First-principles data

compound & case & method & remark & result \\
\hline
the gas-phase reaction HfEt(OMe)3 → HfH(OMe)3 + C2H4 & - & ωB97M(2)//PBE0-D3(BJ) & not checked against measurements & reaction enthalpy at 298 K 117.7 kJ/mol \\
reaction SiH3N(CH3)2* → N(CH3)2* + SiH3* on Si/Ti-terminated C54-TiSi2(131) (axes a < b < c) & - & harmonic transition-state theory on RPBE//rev-vdW-DF2 & - & log10 of the forward rate constant in s⁻¹ (200 °C) 12.0; log10 of the forward rate constant in s⁻¹ (300 °C) 12.2; log10 of the forward rate constant in s⁻¹ (400 °C) 12.3; log10 of the backward rate constant in s⁻¹ (300 °C, per site at unit coverages) 4.2; log10 of the reaction probability per collision from the gas (300 °C) -1.0 \\
a-SiO$_{2}$ with a surface OH coverage of 4.1 per nm² & TaCl5 adsorbed on a full inhibitor layer of (dimethylamino)trimethylsilane (bound by SiMe3(NMe2) + H* → SiC3H9* + C2H7N; 2.8 per nm²), 1.45 nm² of surface per supercell & transition-state theory on optB88-vdW//r²SCAN+rVV10 & not checked against measurements; one patch of a glass that a learned potential made; the slab has a lower form; with estimated vibrations & log10 of the rate constant of molecular desorption in s⁻¹ (250 °C) 11.0; log10 of the rate constant of molecular desorption in s⁻¹ (400 °C) 12.3; log10 of the rate constant of molecular desorption in s⁻¹ (550 °C) 13.1 \\
first TS of the aqueous Ga(OH)$_{2}$(H$_{2}$O)-NH$_{2}$ + HBr reaction (Ga-N bond breaking, cluster model of GaN) & 3 further explicit waters, etchant at 1 mol/L, its parts already together, a path on which the metal first binds the new group; at this point: Ga-Br forms & ωB97M-V/SMD//B3LYP-D4 & - & Ga-N Wiberg bond order (bond to the leaving group) 0.45; intrinsic atomic orbital charge on the central Ga 1.27 e; intrinsic atomic orbital charge on the leaving N -0.77 e; Ga-Br Wiberg bond order (forming bond) 0.32 \\